Calculated properties

wurtzite AlN, Be–Li complex (BeAl–LiAl), charge -1, spin 1, about C1 symmetry, nucleus: Al with 4 N at 1.87 to 1.91 Å, 4.58 Å from the atom with the most spin by r2SCAN on HSE06 geometries -> ²⁷Al nuclear quadrupole coupling constant (NQCC) 5.12 MHz, spin density integrated over the atom's Voronoi cell -0.005 electrons
α-Al2O3 [R-3c], Re on Al's site, charge +2, spin 1, about C1 symmetry, nucleus: Al with 6 O at 1.84 to 1.96 Å, 3.33 Å from the atom with the most spin, the higher in axial coupling's size of 2 such by PBEsol on HSE06 geometries -> ²⁷Al nuclear quadrupole coupling constant (NQCC) -1.78 MHz, spin density integrated over the atom's Voronoi cell 0.008 electrons